Computed values

Compound; Case; Functional; Electron affinity (EA) [eV]; lab value
4H-SnS₂; freestanding sheet, 3-layer slab; HSE06@PBE; 5.1; SnS2 (P-3m1): electron affinity = 4.24 eV